DFT results

[r²SCAN+rVV10 with HSE06 band edges] 3R-MoSeS (R3m), S on Mo's site: N_unpaired (q = 0) = 0.00, N_unpaired (q = -1) = 1, N_unpaired (q = -2) = 0.00
[r²SCAN with HSE06 band edges] La₂O₂Se (lanthanum oxyselenide) (P3̄m1), native lanthanum interstitial (remark: further charges may be stable): N_unpaired (q = +3) = 0.00, N_unpaired (q = +2) = 1